Compound	Case	Method	Remark	Result
the gas-phase ligand exchange Si(CH3)3(N(CH3)2) + AlH3 → SiH(CH3)2(N(CH3)2) + AlH2(CH3)	-	ωB97M-V//ωB97X-D3(BJ)	not checked against measurements	H(products) − H(reactants) at 298 K 3.5 kJ/mol; Gibbs free energy of reaction at 100 °C and 1 bar -8.7 kJ/mol; Gibbs free energy of reaction at 200 °C and 1 bar -11.6 kJ/mol; Gibbs free energy of reaction at 300 °C and 1 bar -14.3 kJ/mol; Gibbs free energy of reaction at 400 °C and 1 bar -17.0 kJ/mol
gas-phase reaction SnCl3(NHiPr) → SnCl3(NH2) + propene	-	r2SCAN-D4//PBE0-D3(BJ)	not checked against measurements	molar enthalpy of reaction, Δ_rH_m, at 298 K 73.8 kJ/mol
gas-phase reaction CH2CCHC(CH2)OH → CH2CCHCCH + H2O	-	ωB97M(2)//PBE0-D3(BJ)	not checked against measurements	298 K enthalpy of reaction 127.8 kJ/mol
ligand-exchange pathway from TiI4 + SiH2Cl2 to TiClI3 + SiH2ClI in the gas phase	-	r2SCAN-D4//ωB97X-D3(BJ)	not checked against measurements	H(products) − H(reactants) at 298 K 6.0 kJ/mol
the gas-phase reaction Y(MeCp)3 + NH3 → Y(MeCp)2(NH2) + MeCpH	-	ωB97M(2)//PBE0-D3(BJ)	not checked against measurements	molar enthalpy of reaction, Δ_rH_m, at 298 K 85.1 kJ/mol
gas-phase reaction HfCpCl3 + cyclo[OSiH2OSiH2OSiH2] → Hf(OSiH2OSiH2OSiH2(cyclo[CHCHCHCHCH]))Cl3	second reactant: a molecular model of a siloxane ring of three Si; surface modeled: silica	PW6B95-D3(BJ)//ωB97X-D3(BJ)	not checked against measurements; the new group bends back onto the metal, which a surface may not allow	H(products) − H(reactants) at 298 K 57.8 kJ/mol
the gas-phase reaction Si(CH3)3(N(C(CH3)(NCH3))(CH3)) → CH3NC(CH3)NCH2 + SiH(CH3)3	-	rev-vdW-DF2//PBE0-D3(BJ)	not checked against measurements	298 K enthalpy of reaction 164.4 kJ/mol
gas-phase reaction SnH3(NEtMe) → SnH4 + MeN=CHMe	-	ωB97M(2)//PBE0-D3(BJ)	not checked against measurements	molar enthalpy of reaction, Δ_rH_m, at 298 K 60.7 kJ/mol
gas-phase abstraction Ru(dmbd)(CO)3 + OH → Ru(CH3C(CH2)C(CH2)CH2)(CO)3 + H2O	dmbd: 2,3-dimethylbutadiene	PBE0-D3(BJ)//ωB97X-D3(BJ)	the same calculation in ωB97M-V missed its lab check on transition metals' reaction enthalpies	H(products) − H(reactants) at 298 K -102.4 kJ/mol
gas-phase reaction V(NEt2)4 + H2O → V(NEt2)3(OH) + HNEt2	-	ωB97M(2)//PBE0-D3(BJ)	not checked against measurements	molar enthalpy of reaction, Δ_rH_m, at 298 K -29.6 kJ/mol
the gas-phase reaction CH3CH2NHCH3 → CH3CH2NH + CH3	-	r2SCAN-D4//PBE0-D3(BJ)	not checked against measurements	298 K enthalpy of reaction 303.3 kJ/mol
gas-phase reaction Ru(dmbd)(CO)2 + Si(NH2)(OSiH3)3 → RuH(NHSi(OSiH3)3)(dmbd)(CO)2	second reactant: a molecular model of an amino group on oxide; surface modeled: silicon oxynitride; dmbd: 2,3-dimethylbutadiene	PW6B95-D3(BJ)//ωB97X-D3(BJ)	not checked against measurements	H(products) − H(reactants) at 298 K 19.6 kJ/mol
gas-phase reaction MoHCp(CO)3 → MoH(CO)3 + Cp	-	ωB97M(2)//PBE0-D3(BJ)	not checked against measurements; far from the other functionals	298 K enthalpy of reaction 532.9 kJ/mol
gas-phase reaction NCCHO → HCN + CO	-	CCSD(T)//PBE0-D3(BJ)	not checked against measurements	298 K enthalpy of reaction -34.8 kJ/mol
ligand-exchange pathway from MoOCl3 + AlI3 to MoOCl2I + AlClI2 in the gas phase	-	PBE0-D3(BJ)//ωB97X-D3(BJ)	not checked against measurements	H(products) − H(reactants) at 298 K -18.9 kJ/mol
ligand-exchange pathway from ZrF4 + BH3 to ZrHF3 + BH2F in the gas phase	-	PW6B95-D3(BJ)//ωB97X-D3(BJ)	not checked against measurements	H(products) − H(reactants) at 298 K 66.6 kJ/mol
gas-phase reaction RuCp(allyl)(CO) + NH3 → RuCp(NH2)(CO) + propene	-	r2SCAN-D4//PBE0-D3(BJ)	not checked against measurements	molar enthalpy of reaction, Δ_rH_m, at 298 K 89.7 kJ/mol
gas-phase reaction TaCl4(NHiPr) → TaCl4(NH2) + propene	-	PBE0-D3(BJ)	not checked against measurements	molar enthalpy of reaction, Δ_rH_m, at 298 K 86.1 kJ/mol; reaction entropy at 298 K and 1 bar 169 J/(mol K)
gas-phase reaction cyclo[CH(CH3)CH2CH2CH2CH2] → cyclo[C(CH3)CH2CH2CH2CH] + H2	-	optB88-vdW//PBE0-D3(BJ)	not checked against measurements	298 K enthalpy of reaction 88.5 kJ/mol
gas-phase reaction WO2I2 → WOI2 + O	-	RPBE//PBE0-D3(BJ)	not checked against measurements	298 K enthalpy of reaction 686.2 kJ/mol
gas-phase abstraction Ru(cymene)(tmm) + H → Ru(cyclo[C(CH(CH3)2)CHCHC(CH2)CHCH])(tmm) + H2	cymene: p-cymene, tmm: trimethylenemethane	r2SCAN-D4//ωB97X-D3(BJ)	the same calculation in ωB97M-V missed its lab check on transition metals' reaction enthalpies	H(products) − H(reactants) at 298 K -72.1 kJ/mol
gas-phase reaction MoOF4 + cyclo[NHSiH2NHSiH2] → Mo(cyclo[NSiH2NHSiH2])(OH)F4	second reactant: a molecular model of a silazane ring of two Si; surface modeled: silicon nitride	PBE0-D3(BJ)//ωB97X-D3(BJ) (ωB97X-V for some structures)	not checked against measurements; a structure keeps a stray imaginary mode	H(products) − H(reactants) at 298 K 28.4 kJ/mol
gas-phase reaction Sn(NEt2)2 → SnH(NEt2) + EtN=CHMe	-	ωB97M(2)//PBE0-D3(BJ)	not checked against measurements	molar enthalpy of reaction, Δ_rH_m, at 298 K 105.1 kJ/mol
gas-phase reaction SiH2Cl2 → SiH2Cl + Cl	-	ωB97M-V//PBE0-D3(BJ)	not checked against measurements	298 K enthalpy of reaction 467.4 kJ/mol